Formula, Space group, Method, Static refractive index n(0), High-frequency dielectric constant, Index of refraction n for 589 nm light, Birefringence in the long-wavelength limit, Δn at 589 nm, V-number, lab value
KYCdSe3, Cmcm, r2SCAN+rVV10 shifted to the HSE06 gap, 2.35, 5.50, 2.50, 0.108, 0.135, 11, -
Y2GeO5, P21/c, r2SCAN shifted to the HSE06 gap, 1.85, 3.40, 1.87, 0.044, 0.045, 50, Y2GeO5 (phase not stated): refractive index 1.848